1. Ir3Se6Br2 [R-3, No. 148]: r2SCAN magnetic moment per atom 0.00 μB/atom
2. Cd4PS2Cl [I-4, No. 82]: r2SCAN+rVV10 magnetic moment per atom 0.00 μB/atom
3. Ag23InBAs7S32 [P1, No. 1]: r2SCANh magnetic moment per atom 0.00 μB/atom
4. ordered Mg0.5HgZn0.5Ga3As3Se2 [Pm, No. 6]: r2SCAN+rVV10 magnetic moment per atom 0.00 μB/atom